r2SCAN+rVV10 predicts that ZnAlAsSe [R3m] has a volume of 23 Å³/atom. r2SCAN+U gives monoclinic CoBa₂TeO₆ [C2/m, #12] a calculated VBM–CBM gap of 2.6 eV. r2SCAN+rVV10 gives monoclinic VSr₂N₃ [C2/c, #15] a modulus of elasticity in shear of 44 GPa and a modulus of elasticity of 114 GPa. Experiment gives TiO2 (anatase, I41/amd) a band gap of 3.25 eV. HSE gives ramsdellite titanium dioxide a calculated VBM–CBM gap of 4.1 eV. r2SCAN+rVV10 gives orthorhombic Sc₇BiS₅ [Cmcm, #63] an elongation of the Wulff shape of 1.29, a flatness of the Wulff construction of 1.038, a fraction of the Wulff shape covered by the predominant {hkl} family of 56 %, a weighted surface energy of the Wulff shape of 0.99 J m⁻², a ΔE_f (5 nm particle) of -1.643 eV per atom and an equilibrium crystal shape (ECS) sphericity Ψ of 0.88. r²SCAN gives hexagonal Sn₂Ga₆Co [P6̄2m, #189] a modulus of elasticity in shear of 22 GPa and a modulus of elasticity of 60 GPa. r2SCAN+rVV10 gives D022 hafnium trialuminide a modulus of elasticity in shear of 95 GPa and a modulus of elasticity of 224 GPa. r²SCAN gives rhombohedral In₂ZnGeO₆ [R3, #146] (remark: without LO-TO splitting) a highest optical phonon frequency at Γ of 658 cm⁻¹. r2SCAN, against HSE06's band edges predicts that Ti on V's site in Bi24V2O41 [P222] has a donor level below the CBM of 2.11 eV, an acceptor transition level relative to the valence band maximum of 0.69 eV, a deepest defect level measured from the nearest band edge of 0.69 eV, a peak emission energy E_em of the defect of 1.36 eV and a classical carrier capture barrier ΔE_b of 0.55 eV. HSEsol gives Tl24Mg3ZnCl32 [Pm-3m] a volume of 33 Å³/atom. an estimate of Ce³⁺'s light (r2SCAN+U ΔSCF and a learned potential's force constants) predicts that orthorhombic BeY₂CaO₅ [Pna2₁, #33] has an estimated Ce³⁺ Stokes shift of 0.40 eV and an estimated bandwidth of each component of the Ce³⁺ emission doublet at room temperature of 263 meV. r²SCAN predicts that the (101) surface of TaBe12 [I4/mmm] (remark: on the first side of (101), next to Be and Ta) has a DFT-r2SCAN reaction barrier for H₂ dissociation from the adsorbed molecular precursor of 0.02 eV, a DFT-r2SCAN energy of side-by-side H₂ dissociation products of -1.27 eV and a r2SCAN saddle-point energy for H₂ dissociation of -0.80 eV. HSE predicts that YIn3S6 [R3] has a calculated VBM–CBM gap of 2.1 eV. r²SCAN predicts that tetragonal U₂Ba₃N₆ [I4/mmm, #139] has a volume of 19 Å³/atom. r²SCAN predicts that monoclinic GaAuTe [P2₁/c, #14] has a calculated E_g^dir of 0.70 eV. r2SCAN+U predicts that monoclinic MnLa₃LiO₇ [P2₁/m, #11] has a volume of 12 Å³/atom. r2SCAN+rVV10 gives a neutral O vacancy in monoclinic calcium orthotellurate (Ca₃TeO₆) [P2₁/c, #14] a net magnetic moment of the vacancy supercell relative to the pristine supercell of 0.00 μB. r2SCAN+rVV10 gives C14 Al₂Hf [P6₃/mmc, #194] a magnetic moment per atom of 0.0 μB per atom. r²SCAN gives monoclinic TcLa₁₆O₁₆Se₃S₈ [Cm, #8] a modulus of elasticity in shear of 27 GPa and a modulus of elasticity of 73 GPa. r²SCAN gives tetragonal BiPt₂La₂ [P4/mbm, #127] a magnetic moment per atom of 0.0 μB per atom. r2SCANh gives monoclinic Zn₂₄CdHg₇S₃₂ [Cm, #8] a calculated VBM–CBM gap of 2.5 eV. r²SCAN predicts that Zn15OsO16 [P1] has a maximum local moment m_max of 1.60 μB and a net magnetization of 0.12 T. DFT-LDA predicts that La4Pd3Cu [Pmm2] has a ρ of 8.23 g/cm3, a ΔE vs. competing phases of 13 meV atom⁻¹ and a DOS(E_F) of 0.89 per eV per atom. r²SCAN gives the (001) orthorhombic CoVZr surface [Amm2, #38] a surface energy per unit area of 2.2 J m⁻².